First-principles data

[r²SCAN+rVV10] Hf2TiN4 [Cmc2_1, orthorhombic]: total magnetic moment per atom = 0.00 μB/atom
[r²SCAN+rVV10] BiScIrO6 [P212121]: total magnetic moment per atom = 0.00 μB/atom